DFT results

We ran r2SCAN on an O atom (bonded to 1 Ga and 2 Zn; 2.72 Å from the defect) at interstitial H (charge -1; as H on metal; nearest metals Zn at 1.7 Å, Zn at 1.7 Å, In at 2.6 Å, Ga at 3.3 Å and Zn at 3.3 Å) in amorphous InGaZnO4 (remark: not checked against measurements; a learned potential made the glass; usually not the lowest form at this charge; without the cell's charged background, about 0.2 eV higher per unit of positive charge; with the core hole its sign may differ) and found that its initial-state O 1s binding-energy shift (relative to its element's mean in the defect-free film) is -0.41 eV and its initial-state O 1s binding-energy shift (relative to the same atom without the defect) is -0.23 eV.